Calculations on one impact of a neutral 25 eV Ar atom on bare Si(100), with buckled dimers (p(2×2)) (incident along the normal, on a line that passes 1.79 Å from Si at the top and 0.84 Å from Si 1.4 Å below the top, slab at 0 K, depths below the host's highest atom, negative above it) with r2SCAN molecular dynamics (remark: one trajectory, not a mean) yield a gain in potential energy (at 1.2 fs) of 0.01 eV, a gain in potential energy (at 7.1 fs) of 0.12 eV, a gain in potential energy (at 13 fs) of 0.59 eV, a gain in potential energy (at 19.1 fs) of 1.90 eV, a gain in potential energy (at 25.4 fs) of 4.43 eV and a gain in potential energy (at 32.3 fs) of 7.49 eV.